Hf2CSi (R-3m) by PET-OMAD-S (machine-learned potential) -> Hill shear modulus 77.45 GPa, isotropic Young's modulus in the Voigt–Reuss–Hill (VRH) scheme 199.4 GPa, elastic modulus C11 267.7 GPa, elastic modulus C12 87.60 GPa, elastic modulus C13 111.1 GPa, elastic modulus C33 250.4 GPa
eskolaite (Cr2O3), +3.6% shear strain between [11-20] and [1-100] by RPBE -> total magnetic moment per atom 0.00 Bohr magnetons per atom
Hf3ZrS5Se3 (Cm) by PBE+D3(BJ) -> ΔEf -1.55 eV/atom
In2GaAlAs4 (Pm), +3% biaxial strain in the (100) plane by SevenNet-l3i5 (machine-learned potential) -> strain-induced change in total energy 14.06 meV/atom, half-trace of the in-plane stress tensor (compression negative) 2.699 GPa